Within r²SCAN, orthorhombic Zr7NbPd2 (#38) (remark: doubtful: the cell and its end members may not have kept one structure) is found to have an E_mix (ref. Nb4Pd and Zr4Pd, both Fmmm) of 16.22 meV per atom.